Q: What does rev-vdW-DF2 give for Mo(CH2CHCH2)(CO)* → Mo(CH2CHCH2)* + CO* on Mo(111) (remark: the saddle has no imaginary mode on a rigid slab)?
A: The TS Mo···C distance (bond cleavage) is 2.51 Å, the net charge on the adsorbate at the saddle point (Bader partitioning) is -1.27 e and the zero-point energy correction to the forward activation energy is -0.01 eV.

Task: estimate the rev-vdW-DF2 result for the reaction MoHCp2* → MoH(Cp)* + (Cp)* on Si-terminated tetragonal MoSi2(112).
Answer: TS Mo···C distance (bond cleavage) 2.58 Å, TS imaginary mode frequency with a frozen slab (absolute value) 163 cm⁻¹, net charge on the adsorbate at the saddle point (Bader partitioning) -1.17 e and zero-point energy correction to the forward activation energy -0.09 eV